Simulation summary

unmodified tantalum (110), ordered monolayer of the thiol C12H10S (R-SH → RS* + ½ H2, R = biphenyl-4-yl), 3.72 molecules/nm², 2 per cell
functional: rev-vdW-DF2
remark: this kind of calculation missed its lab check; such tilts were far too large; a packing with broken molecules is lower, so the layer may not last
mean tilt of the tails from the surface normal: 30 degrees

clean wz-ZnO(10-10) surface, ordered monolayer of the phosphonic acid C10H6F17O3P (R-PO(OH)2 → RPO3H* + H*, R = 1H,1H,2H,2H-perfluorodecyl, H* on a surface anion), 2.39 molecules/nm², 2 per cell
functional: rev-vdW-DF2
remark: this kind of calculation missed its lab check; such tilts were far too large
mean tilt of the tails from the surface normal: 53.5 degrees

clean (10-10) facet of GaN, ordered monolayer of the carboxylic acid C12H22O2 (R-COOH → RCOO* + H*, R = undec-10-enyl, H* on a surface anion), 2.43 molecules/nm², 2 per cell
functional: rev-vdW-DF2
remark: this kind of calculation missed its lab check; such tilts were far too large
mean tilt of the tails from the surface normal: 64.5 degrees

unmodified niobium (110), ordered monolayer of the carboxylic acid C11H5F17O2 (R-COOH → RCOO* + ½ H2, R = 1H,1H,2H,2H-perfluorodecyl), 3.72 molecules/nm², 2 per cell
functional: rev-vdW-DF2
remark: this kind of calculation missed its lab check; such tilts were far too large; a carboxylate has bent over, and binds through its carbon too
mean tilt of the tails from the surface normal: 12.5 degrees

bare hexagonal La2O3(0001), ordered monolayer of the sulfonic acid C10H5F17O3S (R-SO3H → RSO3* + H*, R = 1H,1H,2H,2H-perfluorodecyl, H* on a surface anion), 3.74 molecules/nm², 2 per cell
functional: rev-vdW-DF2
remark: this kind of calculation missed its lab check; such tilts were far too large; includes a rearrangement of the surface
mean tilt of the tails from the surface normal: 23.5 degrees

bare TiO2(110) in the rutile structure, ordered monolayer of the carboxylic acid C7H5F9O2 (R-COOH → RCOO* + H*, R = 1H,1H,2H,2H-perfluorohexyl, H* on a surface anion), 2.09 molecules/nm², 2 per cell
functional: rev-vdW-DF2
remark: this kind of calculation missed its lab check; sensitive to the slab's thickness; such tilts were far too large
mean tilt of the tails from the surface normal: 74 degrees

unmodified molybdenum (110), ordered monolayer of the thiol C7H8S (R-SH → RS* + ½ H2, R = benzyl), 4.77 molecules/nm², 2 per cell
functional: rev-vdW-DF2
remark: this kind of calculation missed its lab check; such tilts were far too large
mean tilt of the tails from the surface normal: 41 degrees

unmodified platinum (111), ordered monolayer of the carboxylic acid C12H25NO2 (R-COOH → RCOO* + ½ H2, R = 11-aminoundecyl), 4.28 molecules/nm², 2 per cell
functional: rev-vdW-DF2
remark: this kind of calculation missed its lab check; such tilts were far too large
mean tilt of the tails from the surface normal: 43 degrees

Al2O3(1-102) (α phase, clean surface), ordered monolayer of the amine C6H7N (R-NH2 → RNH2*, R = phenyl), 4.11 molecules/nm², 2 per cell
functional: rev-vdW-DF2
remark: this kind of calculation missed its lab check; such tilts were far too large
mean tilt of the tails from the surface normal: 37 degrees

Si(111), with one OH on each top Si atom, ordered monolayer of the aminosilane C22H49NSi (O-H* + R-SiMe2(NMe2) → O-SiMe2R* + HNMe2, R = octadecyl), 3.13 molecules/nm², 2 per cell
functional: rev-vdW-DF2
remark: this kind of calculation missed its lab check; such tilts were far too large
mean tilt of the tails from the surface normal: 56 degrees

clean (110) facet of RuAl, ordered monolayer of the carboxylic acid C7H5F9O2 (R-COOH → RCOO* + ½ H2, R = 1H,1H,2H,2H-perfluorohexyl), 3.19 molecules/nm², 2 per cell
functional: rev-vdW-DF2
remark: this kind of calculation missed its lab check; r2SCAN+rVV10's magnetism here may be an artefact; such tilts were far too large
mean tilt of the tails from the surface normal: 41 degrees